First-principles data

Within r²SCAN+rVV10, a single Ru adatom on Cu(100) with Ir in a quarter of its top layer (remark: the added element's arrangement is assumed) is found to have a distance to the nearest Cu atom (at the easiest hop's saddle) of 2.29 Å, a height above the clean surface's outermost atom (at the easiest hop's saddle) of 1.55 Å, a Bader charge (at the easiest hop's saddle) of 0.20 e and a magnitude of its Hirshfeld spin moment (at the easiest hop's saddle) of 2.48 μB.
Cu adatom on Cu(1 ML)/Co(0001), pseudomorphic was studied in RPBE (remark: the added element's arrangement is assumed), where its distance to the nearest Cu atom (at the easiest hop's saddle) equals 2.37 Å, its height above the clean surface's outermost atom (at the easiest hop's saddle) equals 1.91 Å, its Bader charge (at the easiest hop's saddle) equals 0.05 e and its magnitude of its Hirshfeld spin moment (at the easiest hop's saddle) equals 0.01 μB.
a Rh adatom on a pseudomorphic monolayer of Cu on Rh(111) was studied in DFT (PBEsol) (remark: the added element's arrangement is assumed), where its distance to the nearest Cu atom (at the easiest hop's saddle) equals 2.34 Å, its height above the clean surface's outermost atom (at the easiest hop's saddle) equals 1.57 Å, its Bader charge (at the easiest hop's saddle) equals -0.21 e and its magnitude of its Hirshfeld spin moment (at the easiest hop's saddle) equals 0.53 μB.
Within r²SCAN+rVV10, an Ir adatom on a pseudomorphic monolayer of Cu on Ir(111) (remark: the added element's arrangement is assumed) is found to have a distance to the nearest Cu atom (at the easiest hop's saddle) of 2.33 Å, a height above the clean surface's outermost atom (at the easiest hop's saddle) of 1.60 Å, a Bader charge (at the easiest hop's saddle) of -0.39 e and a magnitude of its Hirshfeld spin moment (at the easiest hop's saddle) of 1.51 μB.
Within r²SCAN+rVV10, Cu adatom on Cu(1 ML)/Ta(110), pseudomorphic (remark: the adatom is metastable, as it's lower once it enters or rearranges the surface; the adatom is partly embedded, or the surface buckles under it; the added element's arrangement is assumed) is found to have a distance to the nearest Cu atom (at its lowest site) of 2.35 Å, a height above the clean surface's outermost atom (at its lowest site) of 0.34 Å, a Bader charge (at its lowest site) of -0.26 e and a magnitude of its Hirshfeld spin moment (at its lowest site) of 0.00 μB.
Within r²SCAN+rVV10, Cu adatom on Cu(1 ML)/Ru(0001), pseudomorphic (remark: the added element's arrangement is assumed) is found to have a distance to the nearest Cu atom (at its lowest site) of 2.35 Å, a height above the clean surface's outermost atom (at its lowest site) of 1.71 Å, a Bader charge (at its lowest site) of -0.04 e, a magnitude of its Hirshfeld spin moment (at its lowest site) of 0.00 μB and an energy in the hcp hollow less that in the fcc hollow of 0.032 eV.